Computed values

Q: What does SevenNet-0 (machine-learned potential) give for Br substituting for Te (site 2 of 3) in VMoSTe3 (space group P3m1) (1 in 12) (remark: doubtful: it includes the strain energy of another functional's geometry)?
A: The substitutional energy is -0.28 eV.

Task: estimate the PET-OMat-S (machine-learned potential) result for Sc substituting for Ca (Sc_Ca) in hexagonal CaFCl (space group P6_3/mmc) (site fraction 1/8).
Answer: substitutional energy 1.84 eV

Q: What does PBE give for Au substituting for Ag (site 1 of 5) in Ag5CuSn2 (space group Pm) (1 in 20) (remark: doubtful: it includes the strain energy of another functional's geometry)?
A: The substitutional energy is -0.15 eV.

Q: What does PET-OMat-S+D3(BJ) (machine-learned potential) give for I substituting for S (I_S) in molybdenite (molybdenum disulfide) (space group P6_3/mmc) (+1% (0001) epitaxial strain, dopant fraction 1/16)?
A: The substitutional energy is 1.26 eV.

Task: estimate the PBE result for P substituting for S (P_S) in a sheet of Ta4SeS (site fraction 1/4).
Answer: substitutional energy 0.21 eV

Task: estimate the PBE result for S substituting for C (S_C) in trigonal WMoC2 (space group P-3m1) (site fraction 1/18) (remark: doubtful: it includes the strain energy of another functional's geometry).
Answer: substitutional energy 0.07 eV

Q: What does MACE-MPA-0 (machine-learned potential) give for Br substituting for Se in BaCu2Se2 (space group I4/mmm) (1 in 10)?
A: The substitutional energy is -0.11 eV.

Q: What does r2SCAN+rVV10 give for Cu substituting for Co (Cu_Co) in PdCoO2 delafossite (site fraction 1/7)?
A: The substitutional energy is 2.03 eV.

Task: estimate the PBEsol+D3(BJ) result for a Se substitutional (Se_Te) in tellurium-I (site fraction 1/27) (remark: doubtful: it includes the strain energy of another functional's geometry).
Answer: substitutional energy -0.04 eV

Q: What does PBE+D3(BJ) give for N substituting for O (N_O) (site 1 of 9) in rhombohedral tricalcium silicate (site fraction 1/15) (remark: doubtful: it includes the strain energy of another functional's geometry)?
A: The substitutional energy is 5.14 eV.

Q: What does PBEsol give for Sn substituting for Al in Al2Cu (space group P-3m1) (1 in 18)?
A: The substitutional energy is 0.69 eV.

Task: estimate the PBE+D3 result for Te substituting for As in Al4P3As (space group Amm2) (under -1.2% of biaxial strain in the (001) plane, 1 in 4).
Answer: substitutional energy 1.20 eV

Task: estimate the PBE result for F substituting for O (F_O) (4-fold site) in rhombohedral NaLiNb2O6 (space group R3) (site fraction 1/24) (remark: doubtful: it includes the strain energy of another functional's geometry).
Answer: substitutional energy -0.23 eV

Q: What does PBE give for S substituting for I (S_I) (next to 2 Cd) in orthorhombic CdMgBr2I2 (space group Pmm2) (site fraction 1/8) (remark: doubtful: it includes the strain energy of another functional's geometry)?
A: The substitutional energy is 1.78 eV.

Task: estimate the PBEsol result for Co substituting for Si (Co_Si) (site 2 of 8) in triclinic GeSi2 (space group P1) (site fraction 1/16) (remark: doubtful: it includes the strain energy of another functional's geometry).
Answer: substitutional energy 1.38 eV

Task: estimate the r2SCAN result for Au substituting for Cu (Au_Cu) in rhombohedral Pt3CuAl4 (space group R3) (site fraction 1/4).
Answer: substitutional energy -0.08 eV

Q: What does revPBE give for S substituting for As (site 1 of 2) in In4PAs3 (space group Pmm2) (1 in 12) (remark: doubtful: it includes the strain energy of another functional's geometry)?
A: The substitutional energy is -0.05 eV.

Q: What does BLYP give for Ga substituting for Sn in alpha-PbO2-type SnO2 (space group Pbcn) (1 in 8) (remark: doubtful: it includes the strain energy of another functional's geometry)?
A: The substitutional energy is 1.51 eV.

Task: estimate the PET-MAD-S 1.6 (machine-learned potential) result for In substituting for Cd (In_Cd) in rhombohedral cadmium tin phosphide (CdSnP2) (space group R3m) (site fraction 1/7).
Answer: substitutional energy -0.47 eV

Q: What does LDA give for H substituting for O (H_O) (next to 4 Co) in orthorhombic CaCo2O4 (space group Cmcm) (site fraction 1/24)?
A: The substitutional energy is 2.67 eV.

Q: What does PBEsol give for B substituting for Si (B_Si) (next to 4 Si) in cubic Si5C3 (space group P-43m) (site fraction 1/20) (remark: doubtful)?
A: The substitutional energy is -1.69 eV.

Task: estimate the PBE result for Pb substituting for In (Pb_In) in rhombohedral Y3In2N5 (space group R-3m) (site fraction 1/6).
Answer: substitutional energy 2.02 eV

Q: What does PET-OMat-S (machine-learned potential) give for Y substituting for In (Y_In) in cubic Al3InN4 (space group Pm-3m) (site fraction 1/4)?
A: The substitutional energy is -2.91 eV.

Task: estimate the LAK result for Se substituting for S (next to 3 Mo) in ZrMoS4 (space group P-6m2) (1 in 16) (remark: doubtful: it includes the strain energy of another functional's geometry).
Answer: substitutional energy 0.24 eV